Formula & Case & Method & Remark & Result \\
\hline
OH-terminated α-cristobalite SiO$_{2}$(101) bearing 4.9 single Si–OH groups per square nanometer & C atom (in CHNiO2; bonded to H, 2 O and Ni) of the adsorbed product of the step O-Ni(C5H5)* + HCOOH → O-Ni(O2CH)* + CpH (earlier: NiCp2 binds at O-H and loses Cp as CpH), adsorbate coverage of 0.61 per nm² & HSE06 ΔSCF on r²SCAN+rVV10 geometries & not checked against measurements; the product may have lower forms; less sure, as electrons probably drifted into a level that the hole pulls down & core-level C 1s binding-energy shift (relative to C bonded to H and 2 O in gaseous HCOOH) -1.07 eV \\
hydroxylated m-HfO$_{2}$(001) at a bridging OH coverage of 7.6 nm⁻² & C atom (in C4H13HfN2O; bonded to 3 H and N; one of 4 alike) of the adsorbed product of the step O-Hf(NMe2)3* + H2O → O-Hf(NMe2)2(OH)* + HNMe2 (earlier: Hf(NMe2)4 binds at O-H and loses NMe2 as HNMe2), adsorbate coverage of 0.95 per nm² & PBEsol ΔSCF on r²SCAN+rVV10 geometries & not checked against measurements; the product may have lower forms & core-level C 1s binding-energy shift (relative to C bonded to 3 H and N in gaseous Hf(NMe2)4, a mean over 8 such atoms) -0.38 eV \\
(0001)-oriented α-Al$_{2}$O$_{3}$ with its surface hydroxylated to 15.3 bridging OH per nm² & C atom (in a molecule with no bond to the surface; bonded to 3 H and C) of intact adsorbed BuOH, adsorbate coverage of 0.73 per nm² & HSE06 ΔSCF on r²SCAN+rVV10 geometries & not checked against measurements & core-level C 1s binding-energy shift (relative to C bonded to 3 H and C in gaseous BuOH) -0.73 eV \\